We ran r2SCAN+rVV10 on an orthorhombic (Pca2_1) ZrO₂(001) ferroelectric capacitor with W(110) electrodes at zero bias (8 cation planes thick, bcc W strained to fit the film, abrupt single-domain model, polarization counted from cubic fluorite, with 1/2 O added for each outermost cation at its top interface, polarized toward the top interface, at the interface that the polarization points away from) (remark: not checked against measurements) and found that its surface density of contacts between the film's O and the electrode's W is 17.5 per nm², its closest O(film)···W(electrode) contact is 2.04 angstrom, its average O–W contact length (O in the film, W in the electrode) is 2.16 angstrom, its surface density of contacts between the film's Zr and the electrode's W is 28.8 per nm², its closest Zr(film)···W(electrode) contact is 2.97 angstrom and its average Zr–W contact length (Zr in the film, W in the electrode) is 3.44 angstrom. We ran LAK on r2SCAN geometries on an O atom (bonded to 2 In and 1 Ga; 3.53 Å from the defect) at an O vacancy (charge +2; the missing O was bonded to 2 In and 1 Ga; nearest metals In at 1.6 Å, Ga at 2.6 Å, In at 2.6 Å, Ga at 3.1 Å and Ga at 3.6 Å) in indium gallium oxide (amorphous, 1 In per 2 Ga) (remark: such values missed their lab check; a learned potential made the glass; includes a lasting rearrangement of the glass) and found that its ¹⁷O quadrupolar coupling constant C_Q is 4.86 MHz. We ran HSE06 at r2SCAN's lattice on O on As's site next to Si on As's site in zinc-blende GaAs in F-43m (charge 0, Cs symmetry) and found that its O–Ga separation averaged over 3 neighbours of the defect's oxygen atom (64-site supercell, single-k-point sampling) is 2.020 angstrom and its Si–Ga separation averaged over 4 neighbours of the defect's silicon atom (64-site supercell, single-k-point sampling) is 2.373 angstrom. We ran detailed balance with unit sticking on r2SCAN+rVV10//rev-vdW-DF2 on N2 adsorbed on Al/Ru-terminated RuAl(110) (remark: the same calculation in rev-vdW-DF2 missed its lab check on binding energies; the slab's lower magnetic state isn't used) and found that its log10 k_des(200 °C) in s⁻¹ is 5.3, its log10 k_des(300 °C) in s⁻¹ is 7.0 and its log10 k_des(400 °C) in s⁻¹ is 8.1. We ran PBEsol on HSE06 geometries on the complex formed by a La-on-Al substitution and a Ga-on-Al substitution in alpha-Al₂O₃ (charge +2, spin 1, about C1 symmetry, nucleus: O with 4 Al at 1.85 to 2.00 Å, 2.51 Å from the atom with the most spin) and found that its ¹⁷O Fermi contact term is -2.48 MHz, its A_dip(¹⁷O) (A∥ = A_iso + 2A_dip) is -6.19 MHz, its electric quadrupole interaction constant eQV_zz/h of O-17 is 1.41 MHz and its Voronoi spin population of the atom is 0.075 electrons. We ran ωB97X-D3(BJ) on the gas-phase oxidative addition TaHCp2 + N2H4 → TaH(NH2)2Cp2 and found that its S(TS) − S(reactants) at 298 K and 1 bar, triplet path, step 1 of 2, reactants at infinite separation is -156.1 J/(mol K) and its ΔZPE‡ of step 1 of 2, triplet, vs. separated reactants is -0.1 kJ mol⁻¹. When the Si₃H₈* → SiH₃SiH₂* + SiH₃* step on Si-terminated tetragonal-phase MoSi₂(112) at an Br pre-coverage of 6.5 nm⁻² (supercell area of 1.24 nm²) is calculated with RPBE//rev-vdW-DF2 (remark: not checked against measurements; the surface itself rearranges; the layer rearranges into a higher form than its reference, and a lower one may exist; the layer has a lower arrangement that the search missed), the ΔE_rxn (species adsorbed separately) is 1.37 eV. We ran rev-vdW-DF2 on atomic H on Si-terminated NiSi₂(111) with 15.6 Si per nm² preadsorbed (supercell area of 1.15 nm²) (remark: this method missed its lab check on clean surfaces) and found that its formation energy with H₂(g) as the reference state is -0.15 eV and its ΔE_ads relative to the clean surface (positive = weaker adsorption) is 0.14 eV. We ran r2SCAN+rVV10 on the reaction N-H* + P(NMe2)3 → N-P(NMe2)2* + HNMe2 (first ligand exchange) on (0001)-oriented beta-Si₃N₄ with surface concentrations of 6.0 NH₂/nm2 and 6.0 NH/nm2 (cell area 1.50 nm²) and found that its TS partial charge on the reacting P atom (Hirshfeld partitioning) is 0.31 e, its E_HOMO (slab, vs. vacuum, after reaction, any gas product removed) is -4.35 eV, its energy of the slab's lowest unoccupied state relative to the vacuum level after reaction and removal of any gas-phase product is -0.62 eV and its μ_after − μ_before for the surface in this step (per cell, outward component, without any gaseous product) is -0.09 e Å. We ran LAK on r2SCAN geometries on an O atom (bonded to 1 Ga and 3 Zn; 3.15 Å from the defect) (the lower in coupling of 2 such) at an O vacancy (charge 0; the missing O was bonded to 1 Ga and 3 Zn; nearest metals Zn at 1.4 Å, Zn at 1.8 Å, Zn at 1.8 Å, Ga at 3.2 Å and Zn at 3.2 Å) in gallium zinc oxide (amorphous, 1 Ga per 2 Zn) (remark: such values missed their lab check; a learned potential made the glass; includes a lasting rearrangement of the glass; the sign means little, as η is near 1) and found that its ¹⁷O quadrupolar coupling constant C_Q is 2.76 MHz. When the reaction 1/2 [Cu(Me-amd)]2(g) + Zn(C2H5)2(g) → Cu(s) + Zn(Me-amd)(C2H5)(g) + 1/2 C2H4(g) + 1/2 C2H6(g) (Me-amd: N,N'-dimethylacetamidinate) is calculated with ωB97M-V with measured sublimation enthalpies (remark: this method missed its lab check), the enthalpy of reaction at 298 K is -0.92 eV. We ran r2SCAN + defect scattering theory on the complex formed by a Re vacancy defect and an interstitial N atom in ReAl₆ in Cmcm (remark: not checked against measurements; only the initial slope, as a whole at.% may add far less; another form has nearly the same energy) and found that its direction-averaged residual resistivity per atomic percent in the dilute limit is 145 μΩ cm per at.%, its dρ_0,a/dc (c → 0) is 235 μΩ cm per at.%, its residual resistivity increase per at.% of defects along [010], dilute limit is 99.8 μΩ cm per at.% and its c-axis residual resistivity per atomic percent in the dilute limit is 101 μΩ cm per at.%. When the reaction C2H2* → 2 CH* on Ru/Si-terminated CsCl-type RuSi(110) precovered with 14.4 Si per nm² (0.97 nm² cell) is calculated with r2SCAN+rVV10//rev-vdW-DF2 (remark: not checked against measurements; the surface itself rearranges; an adsorbed state may be short-lived), the ΔE_rxn (species adsorbed separately) is -0.97 eV. We ran harmonic transition-state theory on RPBE//rev-vdW-DF2 on SiHCH₃(ads) → CH₃(ads) + SiH(ads) on HfSi(210) (Si termination, cell axes b < c < a) and found that its log10 of the rate constant of the forward reaction in s⁻¹ at 200 °C is 0.8, its log10 of the rate constant of the forward reaction in s⁻¹ at 300 °C is 3.0, its log10 of the rate constant of the forward reaction in s⁻¹ at 400 °C is 4.5 and its log10 of the reverse rate constant in s⁻¹ at 300 °C, per site at unit coverages is 13.1. We ran r2SCAN on r2SCAN+rVV10 geometries on a C atom (bonded to 3 H and C) of intact adsorbed EtSH on bare Pd(111) (coverage 0.95 per nm²) and found that its ground-state q_Bader(C) is 0.03 e, its final-state Bader charge of C, including the core-hole charge is -1.12 e and its ΔN_Bader of the adsorbate (core-hole state minus ground state, overestimates charge transfer) is 0.46. When an interstitial Cu atom in bixbyite La₂O₃ is calculated with HSE (remark: this charge state isn't settled), the shortest Cu–O separation, defect charge -2 is 2.74 angstrom.